Computed values

Calculations on Sr3ZnS4 (space group P4/mmm) with LDA yield a hole eff. mass (directional harmonic avg.) of 0.705 m0. Calculations on γ-Ge3N4 (space group #227) with BLYP+D3(BJ) (remark: doubtful) yield a hole eff. mass (directional harmonic avg.) of 0.985 m0. With LDA, we obtain for CO2 (space group #167) (at 0.5 GPa) a hole eff. mass (directional harmonic avg.) of 4.685 m0. With LAK, we obtain for SrSi4O9 (space group #188) a hole eff. mass (directional harmonic avg.) of 2.010 m0. With PBEsol+D3, we obtain for Ba2In3GaO8 (space group #143) a hole eff. mass (directional harmonic avg.) of 0.999 m0. Calculations on C4H8N10O8 (space group P-1) with r²SCAN+D3(BJ) (remark: doubtful) yield a hole eff. mass (directional harmonic avg.) of 6.717 m0. With SCAN+rVV10, we obtain for Cs2PbHfSe4 (space group #10) a hole eff. mass (directional harmonic avg.) of 0.369 m0. With r2SCAN, we obtain for La2FeAlO6 (space group #12) (+2% biaxial strain in the (001) plane) (remark: doubtful) a hole eff. mass (directional harmonic avg.) of 1.766 m0. Calculations on Pb3O4 (space group Pbam) (-0.5% biaxial strain in the (001) plane) with PBEsol yield a hole eff. mass (directional harmonic avg.) of 0.413 m0, a strain energy per atom of 0.224 meV atom⁻¹ and a mean biaxial stress (tension positive) of -0.435 GPa. With PBEsol+D3, we obtain for AuS2Cl (space group #20) (-0.5% uniaxial strain along [100]) a hole eff. mass (directional harmonic avg.) of 1.601 m0. With r2SCAN, we obtain for LiNbRhGa (space group #216) a hole eff. mass (directional harmonic avg.) of 0.279 m0, a Voigt–Reuss–Hill shear modulus of 81.96 GPa, a VRH Young's modulus of 210.9 GPa, a single-crystal elastic constant C11 of 226.6 GPa and a single-crystal elastic constant C12 of 133.7 GPa. Calculations on SrC4O4 (space group #141) with r2SCAN (remark: doubtful) yield a hole eff. mass (directional harmonic avg.) of 3.259 m0. Calculations on Ba4AsTe2I (space group I4/mmm) (on the lattice of Ba4SbTe2I) with r2SCAN yield a hole eff. mass (directional harmonic avg.) of 0.601 m0, a Voigt–Reuss–Hill shear modulus of 15.42 GPa, a VRH Young's modulus of 38.08 GPa, a single-crystal elastic constant C11 of 57.83 GPa and a single-crystal elastic constant C12 of 7.94 GPa. With AM05, we obtain for demicheleite-(Br) (BiSBr) (remark: doubtful) a hole eff. mass (directional harmonic avg.) of 0.913 m0. Calculations on KMg4PAs2 (space group #123) (at 4 GPa) with GLLB-SC (remark: doubtful) yield a hole eff. mass (directional harmonic avg.) of 0.612 m0. Calculations on Al3In2P2Sb3 (space group #8) with optB88-vdW yield a hole eff. mass (directional harmonic avg.) of 0.156 m0.